Calculated properties

With PET-OMat-S (machine-learned potential), we obtain for GeSi4C5 [Imm2] a heat of formation of -0.14 eV per atom.